First-principles data

[HSE06 ΔSCF on r2SCAN+rVV10 geometries] clean a-Al2O3 slab, surface Al atom (bonded to 3 O, and to Cl of the adsorbate; 0.1 Å below the adsorbate-free surface's top heavy atom) beside reacted BCl3 (split into BCl2 (on Al and O) and Cl (on Al)), 0.90 nm⁻² coverage (remark: its lab check passed, but had no case like this; one small patch, and a learned potential made the glass; other products may be lower): ΔBE(Al 2p3/2) vs. the substrate peak = 0.69 eV
[PBEsol ΔSCF on r2SCAN+rVV10 geometries] α-cristobalite SiO2(101) surface with 4.9 single silanol groups per nm², Al atom (bonded to 2 C and 2 Cl) of intact adsorbed [AlMe2Cl]2, 0.61 nm⁻² coverage (remark: not checked against measurements; partly dissociated, with a bond stretched by over 18%): core-level Al 2p3/2 binding-energy shift (relative to Al bonded to 2 C and 2 Cl in gaseous [AlMe2Cl]2) = -0.83 eV
[PBEsol ΔSCF on r2SCAN+rVV10 geometries] bare AlN (10-10) substrate, surface Al atom (bonded to 3 N, and to O of the adsorbate; level with the adsorbate-free surface's top heavy atom; one of 2 alike) beside reacted hexafluoroacetylacetone (enol) (split into C5H2F5O2 (on Al and N) and F (on Al)), 1.08 nm⁻² coverage (remark: its lab check passed, but had no case like this; other products may be lower): ΔBE(Al 2p3/2) vs. the substrate peak = 1.08 eV
[all-electron r2SCAN ΔSCF on r2SCAN+rVV10 geometries] gaseous hydridodimethylaluminium (AlHMe2), Al atom (bonded to H and 2 C), molecule in vacuo (remark: its lab check passed, but lacked some of these elements): aluminum 2p3/2 core-electron binding energy shift (ΔCEBE) from Al bonded to 3 Cl in gaseous AlCl3 = -2.73 eV
[HSE06 ΔSCF on r2SCAN+rVV10 geometries] clean (10-10) surface of β-Si3N4, Al atom (in CH3Al; bonded to C, and to 3 N of the surface) of reacted AlMe3 (split into CH3Al (on N) and 2 × CH3 (on Si)), 0.76 nm⁻² coverage (remark: not checked against measurements; other products may be lower): ΔBE(Al 2p3/2) vs. Al bonded to 3 C in AlMe3(g) = 0.27 eV
[PBEsol ΔSCF on r2SCAN+rVV10 geometries] amorphous HfO2 with 6.7 F per nm², Al atom (bonded to 3 Cl, and to F of the surface) of intact adsorbed AlCl3, coverage 0.84 per nm² (remark: not checked against measurements; one small patch, and a learned potential made the glass; the surface is metastable, as it has a lower form): aluminum 2p3/2 core-electron binding energy shift (ΔCEBE) from Al bonded to 3 Cl in gaseous AlCl3 = -0.95 eV
[PBEsol ΔSCF on r2SCAN+rVV10 geometries] clean m-ZrO2(-111), Al atom (bonded to 2 C and Cl, and to O of the surface) of intact adsorbed AlMe2Cl, 0.75 nm⁻² coverage (remark: not checked against measurements): ΔBE(Al 2p3/2) vs. Al bonded to 2 C and Cl in AlMe2Cl(g) = -2.24 eV
[PBEsol ΔSCF on r2SCAN+rVV10 geometries] pristine (101) facet of anatase TiO2, Al atom (bonded to 2 C and Cl, and to O of the surface) of intact adsorbed AlMe2Cl, 0.86 nm⁻² coverage (remark: not checked against measurements): ΔBE(Al 2p3/2) vs. Al bonded to 2 C and Cl in AlMe2Cl(g) = -2.14 eV
[RPBE ΔSCF on r2SCAN+rVV10 geometries] H-covered Ru(0001) (θ = 1 ML, fcc sites), Al atom (in a molecule with no bond to the surface; bonded to O and 2 C) of intact adsorbed AlMe2(OiPr), 0.99 nm⁻² coverage (remark: not checked against measurements; at best metastable, as a reacted form is lower; a charge-transfer final state, so the main line may lie higher): core-level Al 2p3/2 binding-energy shift (relative to Al bonded to O and 2 C in gaseous AlMe2(OiPr), after adding the adsorbate-free surface's work function) = -1.60 eV
[PBEsol ΔSCF on r2SCAN+rVV10 geometries] fluorine-passivated Si(100)-2×1 surface with a single F on every dimer atom, Al atom (bonded to 2 C and Cl, and to F of the surface) of intact adsorbed AlMe2Cl, 0.85 nm⁻² coverage (remark: not checked against measurements; at best metastable, as a reacted form is lower): ΔBE(Al 2p3/2) vs. Al bonded to 2 C and Cl in AlMe2Cl(g) = -0.99 eV
[PBEsol ΔSCF on r2SCAN+rVV10 geometries] hydroxylated β-Ga2O3(010), with 5.8 terminal OH and 5.8 bridging OH per nm², Al atom (in C2H6Al; bonded to 2 C, and to 3 O of the surface) of the adsorbed product of the step O-H* + AlMe3 → O-AlMe2* + CH4, coverage 0.73 per nm² (remark: not checked against measurements; the product may have lower forms): ΔBE(Al 2p3/2) vs. Al bonded to 3 C in AlMe3(g) = -1.81 eV